First-principles data

AgAu2 [Immm], Ga(Au), 5.56% Ga doping / PBEsol / density of electronic states g(E) within roughly 0.4 eV on either side of the Fermi level 0.297 states/eV per atom
(110) chalcopyrite CuInSe2 surface [I-42d], film thickness 4.2 Å / PBE / electron affinity χ 4.09 eV; vs measured: CuInSe2 (chalcopyrite, I-42d): electron affinity 4.58 eV (300 K)
Sn4Ge3 [C2/m] / LDA (VWN) / density of electronic states g(E) within roughly 0.2 eV on either side of the Fermi level 0.459 states/eV per atom
AlIn3P3As [Amm2] / MACE-MPA-0 (machine-learned potential) / formation energy from the elements -0.30 eV/atom
Sb2SeSI2 [Pmc21] / LDA / hole effective mass (harmonic mean over directions) 0.685 m_0
CoNi3Si8 [Pmmm], neutral Co(Ni) (site 1 of 2), 24-atom host supercell, chemical potentials taken from the elemental phases / PBEsol / defect formation enthalpy ΔH_f -0.63 eV
WO2, P substituting for O in a sheet, 12.5% P / MS2 (remark: doubtful) / vacuum work function 6.71 eV
W4Cr [R-3m], (0001) surface, 4.5 Å film / PET-OMat-S (machine-learned potential) / surface energy γ 3.58 J/m^2
TlGeF3 [P2_1/m], two-dimensional structure, number of layers: 1 / HSE06@PBE / electron affinity χ 1.63 eV
Mg2HgSeTe2 [I-4m2], Bi(Hg), 1/5 substitution / PET-OMAD-S (machine-learned potential) / ΔE_sub 0.83 eV
AlBSb2 [P3m1], Te(Sb) (next to 1 Al and 3 B), 1/18 substitution / PBE (remark: doubtful: it includes the strain energy of another functional's geometry) / ΔE_sub 0.78 eV
NbWS2Te2 [P-6m2], neutral Vac(Nb), 24-atom supercell / rev-vdW-DF2 / average nearest-neighbor outward relaxation at the defect site -0.037 Å / maximum atomic displacement in the host lattice 0.118 Å
sulvanite-type Cu3TaS4 [P-43m] / PET-OMat-S+D3(BJ) (machine-learned potential) / cell volume per atom 19.7 Å³/atom
MoO3-II [P21/m], sheet, 2 layers / vdW-DF2 / electron affinity χ 7.01 eV; vs measured: MoO3 (Pnma): electron affinity 6.4 eV
tetragonal perovskite BaTiO3, neutral Vac(Ba), 30-atom supercell / r2SCAN / maximum spin magnetic moment on a single atom 0.203 μ_B
Sc3InN4 [P4/mmm], C(N) (next to 6 Sc), 1/16 substitution / PBEsol (remark: doubtful) / total spin moment m_s of the cell 0.481 μ_B / maximum spin magnetic moment on a single atom 0.112 μ_B